Q: What does r²SCAN give for a threefold-coordinated Si atom with one dangling bond and three N neighbours, near the interface between Si3N4 and the polar faces of Al0.25Ga0.75N (5.1 Å inside the a-Si3N4 layer, measured from interface 2 with the N-face (000-1) of Al0.25Ga0.75N) (remark: one site in one model; the same calculation in HSE06 missed its lab check)?
A: The +1/0 trap level above the Al0.25Ga0.75N valence band edge is 1.22 eV.